[r²SCAN+rVV10] SnBi2Sb2 (P3m1), nonmagnetic calculation: ΔEf = 0.02 eV/atom
[r2SCAN] AcH2 (Fm-3m): D_calc = 7.35 g/cm^3, energy relative to competing phases = -13 meV/atom, cohesive energy of the solid = 3.42 eV/atom, electronic density of states at the Fermi level N(EF) = 0.29 per eV per atom; vs experiment: density = 8.35 g/cm³ (298 K)
[r²SCAN+rVV10] Ca2(O2)Cl2 (P-3m1), (0001) slab: surface energy σ = 0.09 J/m^2
[PBEsol] full-Heusler Fe2TiGe (Fm-3m): calculated energy band gap = 0.10 eV
[r2SCAN] LiTlTe2 (I-42d): D_calc = 5.61 g/cm^3, energy relative to competing phases = 44 meV/atom, cohesive energy of the solid = 2.60 eV/atom
[r2SCAN] Cs2GaP (I-4): ΔEf = -0.34 eV/atom
[r2SCAN] ScBi (P63/mmc): modulus of rigidity (G) = 38 GPa, Young's modulus (Y) = 96 GPa
[r2SCAN] Ba4Pt11In (R-3m): D_calc = 11.67 g/cm^3, energy relative to competing phases = 37 meV/atom, cohesive energy of the solid = 5.28 eV/atom, electronic density of states at the Fermi level N(EF) = 0.47 per eV per atom
[G0W0 from r²SCAN] YZr3N4 (Pm-3m): G0W0 electron lifetime at 2 eV = 5.5 fs, inelastic mean free path (IMFP) of 2 eV electrons from G₀W₀ = 3.4 nm, inelastic mean free path (IMFP) of 5 eV electrons from G₀W₀ = 1.1 nm, G0W0 quasiparticle lifetime of holes 2 eV below the Fermi level = 6.3 fs, inelastic mean free path (IMFP) of 2 eV holes from G₀W₀ = 5.0 nm
[r²SCAN+U] AgMnVO5 (Pbam): D_calc = 5.45 g/cm^3, energy relative to competing phases = 62 meV/atom
[r2SCAN] Na2LiTaNb2O6 (P3m1): bulk elastic modulus = 167 GPa
[r2SCAN] Cs4Cu2Cd5S8 (Pnc2): ΔEf = -0.97 eV/atom
[r²SCAN+rVV10] RbB4N4 (P-6m2): spectral width of the transparent region above the lowest plasmon frequency = 3.48 eV, hyperbolic bandwidth = 0.66 eV, chroma C* = 19, color coordinate L* = 47, a* (CIE 1976 L*a*b*) = -1, b* (yellowness/blueness) = 19
[r2SCAN] GdBiV2O8 (I-4m2): bulk elastic modulus = 129 GPa
[r2SCAN] InZr4N3 (P63/mmc): volume per atom = 14.7 Å³/atom
[r²SCAN+rVV10] MgIn3SnP5 (C2221): ΔEf = -0.37 eV/atom